First-principles data

- NiAs-type CrSb (space group P63/mmc), (11-20) surface, 8.0 Å film: PBE surface energy γ 1.00 J/m2
- InAl2P2As(100) (space group Imm2), film thickness 4.0 Å: PBEsol surface energy γ 0.67 J/m2
- ZrNbCN(11-20) (space group R3m), film thickness 9.6 Å: rev-vdW-DF2 (remark: doubtful: it includes the strain energy of another functional's geometry) surface energy γ 3.04 J/m2
- MnNiAl2(110) (space group P4/mmm), film thickness 7.9 Å: SevenNet-l3i5 (machine-learned potential) surface energy γ 1.67 J/m2